{"compound": "4H-SiC", "space_group": "P63mc", "system": "interstitial F next to interstitial F, 4H polytype, charge -1, spin 1/2, about Cs symmetry, nucleus: Si with 4 C at 1.81 to 1.90 Å, 1.81 Å from the atom with the most spin, mean of 2 alike", "method": "HSE06 hybrid DFT", "remark": "this charge is never the stable one; the isotropic part lacks core polarization", "²⁹Si A-tensor principal component of least magnitude [MHz]": 24.4, "intermediate-magnitude principal value of the ²⁹Si hyperfine tensor [MHz]": 24.7, "largest-magnitude principal component of A(²⁹Si) [MHz]": 26.9}
{"compound": "c-elemental silicon", "system": "(F_i–Au_Si) defect complex, charge -1, spin 1/2, about Cs symmetry, nucleus: Si with 4 Si at 2.34 to 2.36 Å, 7.75 Å from the atom with the most spin, mean of 2 alike", "method": "HSE06 hybrid DFT", "remark": "sensitive to the k-mesh; the isotropic part lacks core polarization", "²⁹Si A-tensor principal component of least magnitude [MHz]": -12.5, "intermediate-magnitude principal value of the ²⁹Si hyperfine tensor [MHz]": -13.1, "largest-magnitude principal component of A(²⁹Si) [MHz]": -19.0}
{"compound": "α-quartz silicon(IV) oxide", "system": "(N_O–Mg_Si) defect complex, charge +2, spin 1/2, about C1 symmetry, nucleus: Si with 4 O at 1.59 to 1.70 Å, 2.71 Å from the atom with the most spin", "method": "HSE06 hybrid DFT", "remark": "the isotropic part lacks core polarization", "²⁹Si A-tensor principal component of least magnitude [MHz]": -13.2, "intermediate-magnitude principal value of the ²⁹Si hyperfine tensor [MHz]": -13.6, "largest-magnitude principal component of A(²⁹Si) [MHz]": -18.6}
{"compound": "β-trisilicon tetranitride", "space_group": "P6_3/m", "system": "Ti_i, charge 0, spin 1, about Ci symmetry, nucleus: Si with 4 N at 1.73 to 1.74 Å, 3.47 Å from the atom with the most spin, mean of 2 alike, the lower in isotropic coupling's size of 2 such", "method": "HSE06 hybrid DFT", "remark": "this charge is never the stable one; the isotropic part lacks core polarization", "²⁹Si A-tensor principal component of least magnitude [MHz]": -1.20, "intermediate-magnitude principal value of the ²⁹Si hyperfine tensor [MHz]": -2.31, "largest-magnitude principal component of A(²⁹Si) [MHz]": -3.32}
{"compound": "zinc-blende SiGe", "system": "Si_i, an ordered alloy, charge -1, spin 1/2, about C1 symmetry, nucleus: Si with 4 Si at 2.35 to 2.46 Å and 1 Ge at 2.53 Å, part of the defect, 2.53 Å from the atom with the most spin", "method": "HSE06 hybrid DFT", "remark": "the state is in doubt; probably depends on the cell's size; the isotropic part lacks core polarization", "²⁹Si A-tensor principal component of least magnitude [MHz]": 26.2, "intermediate-magnitude principal value of the ²⁹Si hyperfine tensor [MHz]": 26.6, "largest-magnitude principal component of A(²⁹Si) [MHz]": 28.6}
{"compound": "disilicon dinitride oxide (Si2N2O)", "space_group": "Cmc2_1", "system": "(Va_O–Va_O) defect complex, charge +1, spin 1/2, about Cs symmetry, nucleus: Si with 1 O at 1.63 Å and 3 N at 1.71 to 1.76 Å, 2.94 Å from the atom with the most spin, mean of 2 alike", "method": "HSE06 hybrid DFT", "remark": "this charge is never the stable one; the isotropic part lacks core polarization", "²⁹Si A-tensor principal component of least magnitude [MHz]": -3.96, "intermediate-magnitude principal value of the ²⁹Si hyperfine tensor [MHz]": -4.31, "largest-magnitude principal component of A(²⁹Si) [MHz]": -5.99}
{"compound": "HfSiO4", "space_group": "I41/amd", "system": "N on O's site next to a vacancy of O, charge 0, spin 1/2, about Cs symmetry, nucleus: Si with 1 N at 1.63 Å and 2 O at 1.64 Å, with the most spin", "method": "HSE06 hybrid DFT", "remark": "this charge is never the stable one; the isotropic part lacks core polarization", "²⁹Si A-tensor principal component of least magnitude [MHz]": -249, "intermediate-magnitude principal value of the ²⁹Si hyperfine tensor [MHz]": -251, "largest-magnitude principal component of A(²⁹Si) [MHz]": -359}